DFT results

[PBEsol on HSE06 geometries] beta-Si3N4, interstitial Si (Si(i)), charge -1, spin 1/2, about Cs symmetry, nucleus: N with 4 Si at 1.80 to 2.08 Å, 2.08 Å from the atom with the most spin: ¹⁴N Fermi contact hyperfine constant = -1.26 MHz, ¹⁴N dipolar HFCC A_dip (A∥ = A_iso + 2A_dip) = 0.75 MHz, ¹⁴N nuclear quadrupole coupling constant = -1.03 MHz, Voronoi spin population of the atom = 0.022 electrons
[PBEsol on HSE06 geometries] wurtzite GaN (P63mc), vacancy of Ga next to interstitial F, charge -1, spin 1/2, about C1 symmetry, nucleus: N with 4 Ga at 1.94 to 1.96 Å, 2.93 Å from the atom with the most spin: ¹⁴N Fermi contact hyperfine constant = 3.00 MHz, ¹⁴N dipolar HFCC A_dip (A∥ = A_iso + 2A_dip) = 1.88 MHz, ¹⁴N nuclear quadrupole coupling constant = -0.17 MHz, Voronoi spin population of the atom = 0.034 electrons
[r²SCAN on HSE06 geometries] wurtzite AlN (P63mc), interstitial Al, charge +2, spin 1/2, about C3v symmetry, nucleus: N with 5 Al at 1.83 to 2.21 Å, 1.83 Å from the atom with the most spin, mean of 3 alike (remark: this charge is never the stable one; in a test radical the isotropic part was over 25% off the all-electron value): ¹⁴N Fermi contact hyperfine constant = 17.6 MHz, ¹⁴N dipolar HFCC A_dip (A∥ = A_iso + 2A_dip) = 1.56 MHz
[HSE06] Si2N2O (Cmc21), Al on Si's site, charge 0, spin 1/2, about C1 symmetry, nucleus: N with 3 Si at 1.71 to 1.73 Å, 2.77 Å from the atom with the most spin: ¹⁴N Fermi contact hyperfine constant = 1.11 MHz, ¹⁴N dipolar HFCC A_dip (A∥ = A_iso + 2A_dip) = 2.21 MHz, ¹⁴N nuclear quadrupole coupling constant = -1.89 MHz, EFG asymmetry parameter η = 0.08, Voronoi spin population of the atom = 0.037 electrons, s-orbital spin population in the atom's PAW sphere = 0.001 electrons